Calculated properties

When tetragonal (P42/nmc) Hf0.5Zr0.5O2 with Gd on 12.5% of the cation sites, Si on 6.25% of the cation sites and compensating vacancies on 3.12% of the O sites (stress-free, one quasi-random Hf13Zr13Gd4Si2O62 cell) is calculated with r²SCAN (remark: the same calculation in r2SCAN+rVV10 missed its lab check; a more distorted form of the stress-free polar phase is lower; the tetragonal cell is distorted, and is tetragonal only on average), the energy relative to the polar Pca21 phase is -54.1 meV per formula unit.